MgInAlO<sub>4</sub> [No. 74], under uniaxial strain of -2% in the [001] direction / DFT-PBEsol / hole mass (harmonic mean over directions): 1.341 m_e / energy relative to the unstrained cell: 2.142 meV/atom / uniaxial stress, positive in tension: -2.896 GPa
ordered Ge<sub>0.75</sub>Si<sub>0.25</sub>O<sub>2</sub> [No. 12] / optB88-vdW / hole mass (harmonic mean over directions): 1.333 m_e
PbSi<sub>5</sub>Ge<sub>6</sub> [No. 8] / DFT-r2SCAN (remark: doubtful: the gap is so narrow that the bands may be inverted) / hole mass (harmonic mean over directions): 0.111 m_e
K<sub>2</sub>PbO<sub>3</sub> [No. 63] / AM05 (remark: doubtful) / hole mass (harmonic mean over directions): 2.231 m_e
BaPbZr<sub>2</sub>O<sub>6</sub> [No. 25], under uniaxial strain of -2.4% in the [100] direction / DFT-PBE (remark: doubtful) / hole mass (harmonic mean over directions): 1.644 m_e
H<sub>2</sub>ZnSO<sub>5</sub> [No. 2] / DFT (LDA) / hole mass (harmonic mean over directions): 1.769 m_e
LiBeAs [No. 129], under uniaxial strain of -1% in the [100] direction / WC / hole mass (harmonic mean over directions): 0.279 m_e / energy relative to the unstrained cell: 0.785 meV/atom / uniaxial stress, positive in tension: -1.784 GPa
Cd<sub>3</sub>SeTe<sub>2</sub> [No. 44], under +2.4% shear between [010] and [100] / DFT-PBEsol / hole mass (harmonic mean over directions): 0.129 m_e / energy relative to the unstrained cell: 0.495 meV/atom / shear stress: 0.214 GPa
GeSi5N8 [I-4], +1.6% biaxial strain in the (001) plane, other dimensions held / GFN1-xTB (tight binding) (remark: doubtful) / hole mass (harmonic mean over directions): 2.502 m_e
InAlCdO<sub>4</sub> [No. 160] / DFT-PBEsol (remark: doubtful) / hole mass (harmonic mean over directions): 2.562 m_e
MgGeO<sub>2</sub> [No. 36] / rev-vdW-DF2 / hole mass (harmonic mean over directions): 0.976 m_e
PtS<sub>2</sub>, 2D slab, isotropic in-plane strain of +1% / DFT-PBE (remark: doubtful) / hole mass (harmonic mean over directions): 0.794 m_e